First-principles data

| Compound | Symmetry | Functional | Result |
|---|---|---|---|
| RbNa8Ag4 | I4/mmm | r2SCAN | formation enthalpy 0.03 eV atom⁻¹ |
| MgNi3C | Pm-3m | r2SCAN | density 6.52 g/cm3; energy relative to competing phases 55 meV/atom; cohesion energy 4.75 eV atom⁻¹; electronic DOS g(EF) 0.96 per eV per atom |